Simulation summary

HSE06 run on Na3TaS4 (space group I-42m) finished: B_0 = 24 GPa
PBEsol run on Hf2Ni2GaSb (space group #122) finished: B_0 = 144 GPa
r2SCAN run on Ca2LuS3 (space group #164) finished: B_0 = 75 GPa
PET-OMat-S (machine-learned potential) run on Cd2ZnS2Te (space group #156) finished: B_0 = 46 GPa
PET-OMat-S (machine-learned potential) run on ScPdCu3Ni (space group #160) finished: B_0 = 141 GPa
MACE-MPA-0 (machine-learned potential) run on Mn4Fe3Ni (space group #42) finished: B_0 = 193 GPa
PBEsol run on Ag2HgSnS2Se2 (space group Fmm2) finished: B_0 = 57 GPa
PBEsol run on ordered Ge0.5Si0.5C (space group #160) finished: B_0 = 203 GPa
PBEsol run on AgLu2AsSe2 (space group #119) finished: B_0 = 52 GPa
MACE-MPA-0 (machine-learned potential) run on Sr2AgSi (space group #38) (remark: doubtful: it relaxed to a cell whose proportions differ from the given one's by over 8%) finished: B_0 = 34 GPa
PBEsol run on SrFe2P2 (space group I4/mmm) finished: B_0 = 97 GPa
HSE06 run on In4HgSeTe2 (space group P2/m) finished: B_0 = 39 GPa
PBEsol run on TaNb2Au6Al3 (space group #65) finished: B_0 = 174 GPa
PBEsol run on LuGa3Al2 (space group P-3m1) finished: B_0 = 79 GPa
PET-MAD-S 1.6 (machine-learned potential) run on IrGe (space group #198) finished: B_0 = 188 GPa
PET-OMAD-S (machine-learned potential) run on ordered Hf3Ta0.5Nb0.5Al2 (space group #12) finished: B_0 = 119 GPa
PET-OMat-S (machine-learned potential) run on WPdCu (space group #63) finished: B_0 = 208 GPa
PBEsol run on ordered In3AsSe0.5S1.5 (space group #5) finished: B_0 = 68 GPa
SevenNet-0 (machine-learned potential) run on Ta2V4C3 (space group #156) finished: B_0 = 177 GPa
PET-OMat-S+D3(BJ) (machine-learned potential) run on ZnGeN2 (space group #122) finished: B_0 = 168 GPa
PET-OMat-S (machine-learned potential) run on CaAu2SiSTe3 (space group Cm) finished: B_0 = 36 GPa
PET-MAD-S 1.6 (machine-learned potential) run on Al7P2Bi3Sb2 (space group R3m) finished: B_0 = 53 GPa
MACE-MPA-0+D3(BJ) (machine-learned potential) run on Rb2SrCd2O4 (space group C2/m) finished: B_0 = 44 GPa
PET-OMat-S (machine-learned potential) run on Cs2Ag2ThS4 (space group #12) finished: B_0 = 33 GPa
PBEsol run on Ti4NbCo3 (space group #123) finished: B_0 = 149 GPa
r2SCAN run on ordered CdSe0.5Te0.5 (space group #122) finished: B_0 = 46 GPa
PET-OMAD-S (machine-learned potential) run on ordered MgSn0.5Si0.5O3 (space group #12) finished: B_0 = 167 GPa
MACE-MPA-0 (machine-learned potential) run on YAlO3 (space group #11) finished: B_0 = 133 GPa; vs expt.: YAlO3 (Pnma): bulk modulus = 192 GPa
PET-OMAD-S (machine-learned potential) run on BaScAgS2Se (space group #63) finished: B_0 = 53 GPa
MACE-MPA-0 (machine-learned potential) run on Cr8Al3B (space group P422) finished: B_0 = 152 GPa
r2SCAN run on Cu3In2GaTe6 (space group Cm) finished: B_0 = 49 GPa
PBEsol run on ScYTa2O8 (space group #3) finished: B_0 = 133 GPa